Computed values

DFT (r2SCAN) predicts that the (010) surface of Zn2CdHg3Te6 [Cm] (6.7 Å film) has an E_surf of 0.2 J/m2.
PET-MAD-S 1.6 (machine-learned potential) gives the (0001) surface of YGa3 [P63/mmc] (9.0 Å film) an E_surf of 0.9 J/m2.
PET-OMAD-S (machine-learned potential) predicts that a (112̄0) slab of Cd₄S₃Se [P3m1, trigonal] (thickness t = 8.5 Å) has an E_surf of 0.3 J/m2.
DFT-PBE predicts that a (100) slab of Ga₂AlNP₂ [Imm2, orthorhombic] (thickness t = 5.4 Å) (remark: doubtful: it includes the strain energy of another functional's geometry) has an E_surf of 0.9 J/m2.
PET-OMAD-S (machine-learned potential) gives a (112̄0) slab of InGaSb₂ [P3m1, trigonal] (thickness t = 4.5 Å) an E_surf of 0.4 J/m2.
DFT-PBE predicts that the (100) surface of TiTaSiGe [Pmmn] (3.6 Å film) has an E_surf of 1.7 J/m2.
DFT-PBEsol gives a (001) slab of CoCu₂ [I4/mmm, tetragonal] (thickness t = 11.0 Å) an E_surf of 1.9 J/m2.
PET-MAD-S 1.6 (machine-learned potential) gives a (001) slab of B20 NiSi [P2₁3, cubic] (thickness t = 6.8 Å) an E_surf of 1.0 J/m2.
PET-MAD-S 1.6 (machine-learned potential) gives the (100) surface of ZnSnO3 [C2/m] (6.3 Å film) an E_surf of 0.7 J/m2.
PET-MAD-S 1.6 (machine-learned potential) gives the (100) surface of Ag2In5 [C2/m] (5.0 Å film) an E_surf of 0.6 J/m2.
revPBE+D3 predicts that a (101̄0) slab of 2H-GaP (thickness t = 13.4 Å) (remark: doubtful: it includes the strain energy of another functional's geometry) has an E_surf of 0.9 J/m2. Experiment gives GaP (F-43m) a surface energy of 0.94 J/m² ((110) face, fracture energy, fracture experiments).
DFT-PBE gives a (010) slab of TiTaAl₆ [C2/m, monoclinic] (thickness t = 5.7 Å) (remark: doubtful: it includes the strain energy of another functional's geometry) an E_surf of 2.0 J/m2.
DFT-PBE gives the (110) surface of V [Im-3m] (10.5 Å film) (remark: doubtful: it includes the strain energy of another functional's geometry) an E_surf of 2.4 J/m2. In the lab, V (bcc, Im-3m) shows a mean surface energy of 2.5 J/m².
PET-OMat-S (machine-learned potential) gives a (110) slab of B2 CoTi (thickness t = 4.2 Å) an E_surf of 1.7 J/m2.
DFT-PBEsol gives the (110) surface of CuGaAl [F-43m] (10.1 Å film) an E_surf of 1.2 J/m2.
PET-OMAD-S (machine-learned potential) gives a (110) slab of GeAlAsSe [P4/mmm, tetragonal] (thickness t = 5.5 Å) an E_surf of 0.2 J/m2.
PET-OMAD-S (machine-learned potential) predicts that a (112̄0) slab of HfSiC₂ [R3m, rhombohedral] (thickness t = 5.0 Å) has an E_surf of 1.7 J/m2.
DFT-PBE predicts that a (001) slab of RuIn₃ [P4₂/mnm, tetragonal] (thickness t = 3.6 Å) (remark: doubtful: it includes the strain energy of another functional's geometry) has an E_surf of 1.2 J/m2.
DFT-PBE gives a (001) slab of CoFe [Imma, orthorhombic] (thickness t = 4.0 Å) (remark: doubtful: it includes the strain energy of another functional's geometry) an E_surf of 2.4 J/m2.
rigid-ion Morse (force field) predicts that a (110) slab of B3 MgO (thickness t = 8.0 Å) has an E_surf of 1.3 J/m2. Experimentally, MgO (Fm-3m) has a surface energy of 1.2 J/m² (single crystal, solid-vapour).
rigid-ion Morse (force field) predicts that the (100) surface of SiGeO4 [P21] (4.3 Å film) has an E_surf of 1.1 J/m2.
DFT-PBE gives a (100) slab of PbRuO₄ [P4̄2₁m, tetragonal] (thickness t = 9.5 Å) an E_surf of 0.2 J/m2.
rigid-ion Morse (force field) predicts that a (010) slab of MgZnO₂ [Cm, monoclinic] (thickness t = 6.6 Å) has an E_surf of 1.3 J/m2.
DFT-PBE gives a (112̄0) slab of Ta₂C [R3̄m, rhombohedral] (thickness t = 7.7 Å) (remark: doubtful: it includes the strain energy of another functional's geometry) an E_surf of 3.5 J/m2.